Simulation summary

## baddeleyite-type hafnium(IV) oxide, Sr–Li complex (Sr_Hf–Li_i), total magnetic moment 0 μB for q = +1 and 1 μB for q = 0
r²SCAN results
remark: one charge is never the lowest (negative U); the host also self-traps holes; such energies were too low in their lab check
vertical photoionization energy for hole emission from charge state +1: 4.44 eV